First-principles data

AlGaAs2 (P4/mmm); PET-OMAD-S (machine-learned potential); VRH shear modulus G 26.62 GPa; isotropic Young's modulus in the Voigt–Reuss–Hill (VRH) scheme 71.69 GPa; energy relative to the composition-weighted average of AlAs and GaAs in their Fm-3m forms 2.042 meV per atom
monoclinic ordered NbW0.5Mo0.5 (P2/m); PET-OMat-S (machine-learned potential); VRH shear modulus G 59.37 GPa; isotropic Young's modulus in the Voigt–Reuss–Hill (VRH) scheme 163.5 GPa; Poisson's ratio (Hill) 0.377
tetragonal Al4ZnCu (I422); PET-OMAD-S (machine-learned potential); VRH shear modulus G 35.61 GPa; isotropic Young's modulus in the Voigt–Reuss–Hill (VRH) scheme 94.39 GPa; second-order elastic constant C11 143.8 GPa; second-order elastic constant C12 57.39 GPa; second-order elastic constant C13 65.39 GPa; second-order elastic constant C33 146.6 GPa
trigonal Cd2ZnMg3Te6 (P31m); PET-OMat-S (machine-learned potential); VRH shear modulus G 13.63 GPa; isotropic Young's modulus in the Voigt–Reuss–Hill (VRH) scheme 36.24 GPa; maximum zone-centre vibrational frequency of the computational cell 243.4 1/cm; energy relative to the composition-weighted average of MgZnTe2 and MgCdTe2 in their P3m1 forms -3.096 meV per atom; Poisson's ratio (Hill) 0.329; longitudinal wave velocity of the polycrystalline aggregate 3.426 km s⁻¹
cubic BaSi2; PET-MAD-S 1.6 (machine-learned potential); VRH shear modulus G 32.31 GPa; isotropic Young's modulus in the Voigt–Reuss–Hill (VRH) scheme 80.48 GPa; second-order elastic constant C11 86.07 GPa; second-order elastic constant C12 35.97 GPa; second-order elastic constant C44 38.31 GPa; Poisson's ratio (Hill) 0.245
orthorhombic Ni3Pt3Fe2 (Pmm2); PET-OMat-S (machine-learned potential); VRH shear modulus G 85.15 GPa; isotropic Young's modulus in the Voigt–Reuss–Hill (VRH) scheme 213.4 GPa; Poisson's ratio (Hill) 0.253
monoclinic Zn5MgO6 (Cm); MACE-MPA-0+D3(BJ) (machine-learned potential); VRH shear modulus G 39.86 GPa; isotropic Young's modulus in the Voigt–Reuss–Hill (VRH) scheme 109.1 GPa
hexagonal Y4P2Se3 (P-6m2); DFT-PBEsol; VRH shear modulus G 19.01 GPa; isotropic Young's modulus in the Voigt–Reuss–Hill (VRH) scheme 51.77 GPa; second-order elastic constant C11 103.7 GPa; second-order elastic constant C12 66.48 GPa; second-order elastic constant C13 24.85 GPa; second-order elastic constant C33 122.7 GPa
rhombohedral ordered Si0.5Ge0.4Sn0.1 (R3m); GFN1-xTB (tight binding); VRH shear modulus G 34.08 GPa; isotropic Young's modulus in the Voigt–Reuss–Hill (VRH) scheme 88.57 GPa; second-order elastic constant C11 121.8 GPa; second-order elastic constant C12 51.89 GPa; second-order elastic constant C13 43.40 GPa; second-order elastic constant C33 141.9 GPa
monoclinic AlTi4Si3 (Pm); SevenNet-0 (machine-learned potential); VRH shear modulus G 55.10 GPa; isotropic Young's modulus in the Voigt–Reuss–Hill (VRH) scheme 144.8 GPa; Poisson's ratio (Hill) 0.314
MnReSb8 (P1); MACE-MPA-0 (machine-learned potential); VRH shear modulus G 27.58 GPa; isotropic Young's modulus in the Voigt–Reuss–Hill (VRH) scheme 69.48 GPa; maximum zone-centre vibrational frequency of the computational cell 213.8 1/cm; Poisson's ratio (Hill) 0.260; longitudinal wave velocity of the polycrystalline aggregate 3.354 km s⁻¹; v_t (polycrystal) 1.911 km s⁻¹
NbTi3Si2Ge2 (Pmmm); PET-OMat-S (machine-learned potential); VRH shear modulus G 40.72 GPa; isotropic Young's modulus in the Voigt–Reuss–Hill (VRH) scheme 110.3 GPa; Poisson's ratio (Hill) 0.355